Relaxed structures from a DFT study of the gas-phase ligand exchange WO(CH3)Cl3 + Al(CH3)3 → WO(CH3)2Cl2 + Al(CH3)2Cl

They can include metastable forms and fragments. Learned potentials proposed many of the starting structures.

A free molecule (2 C, 2 Cl, 6 H, 1 O and 1 W atoms, singlet), relaxed in ωB97X-D3(BJ):
12
pbc="F F F"
W -0.331 0.883 0.485
C 0.437 0.189 -1.396
H 1.499 -0.082 -1.278
H -0.108 -0.67 -1.804
H 0.373 1.027 -2.106
C -0.26 -1.248 0.744
H -0.668 -1.805 -0.106
H 0.782 -1.563 0.913
H -0.843 -1.489 1.646
Cl 0.968 2.72 0.041
Cl 0.094 0.916 2.738
O -1.944 1.123 0.123

The products' complex (1 Al, 4 C, 3 Cl, 12 H, 1 O and 1 W atoms, singlet), relaxed in ωB97X-D3(BJ):
22
pbc="F F F"
W -0.815 -0.289 1.954
C 1.187 0.35 2.267
H 1.637 0.924 1.45
H 1.032 1.006 3.145
H 1.844 -0.482 2.55
Cl 0.608 -1.441 0.141
Cl -2.066 1.216 3.078
Cl -0.783 1.589 0.073
O -0.741 -1.559 3.035
Al 0.487 0.324 -1.313
C -2.181 -1.236 0.629
H -2.078 -2.327 0.645
H -2.173 -0.872 -0.403
H -3.133 -0.953 1.119
C -0.582 -0.219 -2.844
H -0.052 -0.984 -3.438
H -1.564 -0.639 -2.575
H -0.766 0.639 -3.514
C 2.257 1.115 -1.464
H 2.714 1.372 -0.494
H 2.949 0.425 -1.978
H 2.219 2.041 -2.063

An intermediate (1 Al, 4 C, 3 Cl, 12 H, 1 O and 1 W atoms, singlet), relaxed in ωB97X-D3(BJ):
22
pbc="F F F"
W -1.628 0.188 0.904
C -2.282 -1.438 2.112
H -3.264 -1.767 1.739
H -2.408 -1.073 3.142
H -1.598 -2.298 2.118
Cl -2.365 -0.899 -0.95
Cl -0.818 2.132 -0.56
Cl -0.216 0.84 2.561
O -2.948 1.16 1.231
Al 0.925 0.737 -0.932
C 0.841 0.235 -2.816
H 1.023 1.108 -3.466
H -0.142 -0.18 -3.093
H 1.603 -0.522 -3.074
C 0.466 -0.959 0.189
H 1.438 -0.903 0.708
H -0.129 -1.585 0.873
H 0.563 -1.605 -0.7
C 2.488 1.574 -0.119
H 2.324 1.821 0.943
H 2.749 2.513 -0.637
H 3.378 0.921 -0.172

The reactants' complex (1 Al, 4 C, 3 Cl, 12 H, 1 O and 1 W atoms, singlet), relaxed in ωB97X-D3(BJ):
22
pbc="F F F"
W 0.687 -0.316 -1.393
C 1.662 0.628 -3.012
H 1.927 -0.15 -3.745
H 2.577 1.128 -2.667
H 0.994 1.36 -3.484
Cl 2.731 -0.692 -0.466
Cl 0.747 -2.532 -2.096
Cl -1.262 -0.137 -2.555
O 0.33 1.025 -0.353
Al -0.575 0.342 1.188
C -0.509 -1.617 0.549
H 0.35 -2.289 0.675
H -1.033 -1.692 1.531
H -1.223 -2.074 -0.149
C -2.402 1.015 1.085
H -2.446 2.106 1.242
H -3.047 0.555 1.854
H -2.864 0.805 0.106
C 0.649 0.595 2.685
H 0.28 0.097 3.599
H 1.65 0.183 2.473
H 0.778 1.662 2.933

The reactants' complex (1 Al, 4 C, 3 Cl, 12 H, 1 O and 1 W atoms, singlet), relaxed in ωB97X-V:
22
pbc="F F F"
W 0.714 -0.472 -1.937
C 1.974 1.052 -2.754
H 2.504 0.599 -3.612
H 2.716 1.389 -2.017
H 1.383 1.905 -3.115
Cl 2.647 -1.115 -0.925
Cl 0.305 -2.647 -2.481
Cl -0.667 0.178 -3.63
O -0.093 0.205 -0.617
Al -0.816 -0.037 1.4
C -0.783 -2.01 1.338
H 0.23 -2.418 1.165
H -1.129 -2.443 2.295
H -1.447 -2.424 0.556
C -2.542 0.884 1.205
H -2.427 1.948 0.929
H -3.111 0.864 2.153
H -3.189 0.412 0.443
C 0.696 0.89 2.258
H 0.62 0.838 3.36
H 1.671 0.441 1.992
H 0.74 1.962 1.995
